First-principles data

CuMnO2 (P42/mmc) was studied in r²SCAN+U, where its density ρ equals 5.20 g/cm³ and its ΔE vs. competing phases equals 169 meV/atom. Measurements on CuMnO2 (crednerite, C2/m) find a density of 5380 kg/m³.

Within r²SCAN+U, Cs2NiO3 (C2/c) is found to have a density ρ of 5.41 g/cm³.